Calculated properties

compound  case  method  remark  O K-edge XANES onset shift (same atom, with defect minus without) [eV]  O K-edge absorption centroid shift relative to the same atom without the defect [eV]
amorphous InGaZnO4 generated with a cooling rate of 270 K/ps  O atom (of a hydroxyl; neighbours Ga at 1.89 Å (which has 5 O), In at 2.27 Å (6 O), Ga at 2.31 Å (5 O); H at 1.002 Å; 1.0 Å from the defect) at interstitial H (charge +1; as a hydroxyl; nearest metals Ga at 2.5 Å, Ga at 2.6 Å, Ga at 2.7 Å, In at 2.8 Å and Zn at 2.8 Å)  r²SCAN with half a core hole  such values missed their lab check; a learned potential made the glass  1.65  1.15